First-principles data

According to PBEsol on HSE06 geometries, vanadium (V, which isn't a vacancy) on Zr's site in monoclinic ZrO2 in P21/c (charge -1, spin 1, about C1 symmetry, nucleus: O with 3 Zr at 2.13 to 2.21 Å and 1 V at 2.33 Å, 2.33 Å from the atom with the most spin) has an isotropic ¹⁷O hyperfine constant A_iso of 1.41 MHz, a ¹⁷O dipolar hyperfine coupling T (A∥ = a_iso + 2T) of 1.19 MHz, a ¹⁷O NQCC of -0.56 MHz and a site spin magnetisation (Voronoi-cell integration) of -0.001 electrons. At the DD-PBE0 on HSE06 geometries level, interstitial Cu next to an Al-on-Hf substitution in monoclinic HfO2 (charge -1, spin 1/2, about C1 symmetry, nucleus: O with 1 Al at 1.89 Å, 1 Cu at 1.95 Å and 2 Hf at 2.12 to 2.16 Å, 1.95 Å from the atom with the most spin) (remark: this charge is never the stable one) shows an isotropic ¹⁷O hyperfine constant A_iso of -23.1 MHz, a ¹⁷O dipolar hyperfine coupling T (A∥ = a_iso + 2T) of -10.5 MHz and a site spin magnetisation (Voronoi-cell integration) of 0.064 electrons.